Simulation summary

| Formula | System | Functional | Remark | Initial-state O 1s binding-energy shift (relative to its element's mean in the defect-free film) [eV] | Initial-state O 1s binding-energy shift (relative to the same atom without the defect) [eV] |
|---|---|---|---|---|---|
| amorphous InGaZnO4 (a-InGaZnO4) | O atom (bonded to 3 In; 3.20 Å from the defect) at an O vacancy (charge +2; the missing O was bonded to 2 In and 1 Ga; nearest metals In at 2.3 Å, Ga at 2.9 Å, In at 3.0 Å, Ga at 3.7 Å and Ga at 3.8 Å) | r²SCAN | not checked against measurements; a learned potential made the glass; without the cell's charged background, about 0.2 eV higher per unit of positive charge; with the core hole its sign may differ | -0.48 | 0.05 |